Computed values

According to hybrid DFT (HSE06), In4GeS4 (Pa-3) has a calculated direct band gap of 2.02 eV and a calculated E_gap with SO coupling of 1.97 eV.